First-principles data

r2SCAN meta-GGA predicts that Fe2NbVO6 (R3) has a formation energy ΔEcp relative to the most competing phases of 44 meV atom⁻¹.
DFT (PBE) gives Lu2Pd2Pb (P4/mbm) a ρ of 11.67 g/cm³, a formation energy ΔEcp relative to the most competing phases of -39 meV atom⁻¹, an energy of cohesion of 4.54 eV atom⁻¹ and a DOS at the Fermi level of 0.53 per eV per atom.
r2SCAN meta-GGA gives H2SiO2 (R-3m) a ρ of 1.57 g/cm³, a formation energy ΔEcp relative to the most competing phases of 8 meV atom⁻¹ and an energy of cohesion of 4.81 eV atom⁻¹.
r²SCAN+rVV10 gives K8Li8Cd3S11 (I-4m2) a total magnetic moment per atom of 0.00 μB per atom.
HSE06 hybrid DFT gives Ca3Sc2C7 (I4/mmm) a calculated E_gap of 0.60 eV.
r2SCAN meta-GGA gives Ba7In2Se6F8 (C2/m) a ρ of 5.41 g/cm³, a formation energy ΔEcp relative to the most competing phases of -1 meV atom⁻¹ and an energy of cohesion of 4.78 eV atom⁻¹.
r2SCAN meta-GGA predicts that SrMg2P2 (P-3m1) has a total magnetic moment per atom of 0.00 μB per atom.
DFT (PBE) gives YV2B6 (Immm) a cell volume per atom of 9.6 Å³ per atom.
r²SCAN+D3 gives Ca4SbI5 (Cmmm) a total magnetic moment per atom of 0.00 μB per atom.
DFT (PBE) predicts that CsLi5S3 (P4/nmm) has a formation enthalpy of -1.29 eV atom⁻¹.
r²SCAN+rVV10 gives SrCuScTe3 (Cmcm) a cell volume per atom of 27.5 Å³ per atom.
r²SCAN+rVV10 predicts that LiCu3S2 (C2/m) (without spin polarization) has a formation enthalpy of -0.51 eV atom⁻¹.
r2SCAN meta-GGA predicts that LuCo2 (I4_1/amd) has a calculated E_gap of 0.00 eV. Experiment gives LuCo2 (Fd-3m) a band gap of 0 eV (a metal, no gap).
HSE06 hybrid DFT gives Pb2HgF6 (P-62m) a calculated E_gap of 3.73 eV.
HSEsol gives Ca2YInS4 (C2/m) a total magnetic moment per atom of 0.00 μB per atom.
r²SCAN+rVV10 gives Rb2VCl4 (Cmcm) a cell volume per atom of 28.0 Å³ per atom.
r²SCAN0 predicts that cubic SrF2 (Fm-3m) has a calculated minimum direct band gap of 10.31 eV, a ρ of 4.35 g/cm³ and a formation energy ΔEcp relative to the most competing phases of -963 meV atom⁻¹. When it is measured, the density is 4.24 g/cm³ (fluorite).
DFT (PBE) gives LiYMgNiAl2 (Cmcm) a ρ of 3.36 g/cm³, an energy of cohesion of 3.55 eV atom⁻¹ and a DOS at the Fermi level of 0.62 per eV per atom.
DFT (PBE) predicts that Nb5AlSn2 (I4/mcm) has a ρ of 8.11 g/cm³, a formation energy ΔEcp relative to the most competing phases of -22 meV atom⁻¹, an energy of cohesion of 5.82 eV atom⁻¹ and a DOS at the Fermi level of 0.62 per eV per atom.
DFT (PBE) gives RbZn4As3 (R-3m) a total magnetic moment per atom of 0.00 μB per atom.
HSE06 hybrid DFT gives KZn4As3 (P4/mmm) a calculated minimum direct band gap of 0.82 eV.
r2SCAN meta-GGA gives Ca3CoNi7Cu (R3m) a highest magnetic moment on any atom of 1.76 μB, a saturation magnetisation μ_0M_s of 0.25 T, a Fermi-level spin polarization magnitude of 43 % and a FM stabilisation energy against the most favourable competing order of 49 meV per magnetic atom.
r2SCAN meta-GGA predicts that ordered Cs0.5K0.5FeO2 (I-4) has a calculated minimum direct band gap of 2.76 eV.
HSE06 hybrid DFT gives YBiI6 (P312) a calculated E_gap of 3.16 eV.